Formula & Space group & Case & Theory & Result \\
\hline
rock-salt GaN & Fm$\bar{3}$m, No. 225 & conduction electrons & HSE06 + SOC & Seebeck coefficient α for a doping density of 1e+18/cm³ at 600 K -503 μV/K; Seebeck coefficient α for a doping density of 1e+19/cm³ at 600 K -307 μV/K; Seebeck coefficient α for a doping density of 1e+20/cm³ at 600 K -130 μV/K \\
tetragonal Ba(OH)Br·2H$_2$O & P4/nmm, No. 129 & holes in the valence band & r2SCAN + SOC & Seebeck coefficient α for a doping density of 1e+18/cm³ at 600 K 795 μV/K; Seebeck coefficient α for a doping density of 1e+19/cm³ at 600 K 596 μV/K; Seebeck coefficient α for a doping density of 1e+20/cm³ at 600 K 399 μV/K; Seebeck coefficient α for a doping density of 1e+21/cm³ at 600 K 210 μV/K \\